According to r2SCAN+rVV10//rev-vdW-DF2, the C(CHCH3)CHCHCHCHCH ring adsorbed on Ru(10-11) (remark: the same calculation in rev-vdW-DF2 missed its lab check) has a formation energy (against CH4(g) and H2(g)) of 5.42 eV.